Computed values

Task: estimate the r2SCAN+rVV10 result for an Al adatom on W(110).
Answer: nearest W neighbor distance at the minimum-energy binding site 2.55 angstrom, height above the topmost atom of the clean surface at the most stable adsorption site 1.93 angstrom, q_Bader at the most stable adsorption site 0.82 e and absolute Hirshfeld spin moment of the adatom at its most stable site 0.00 μ_B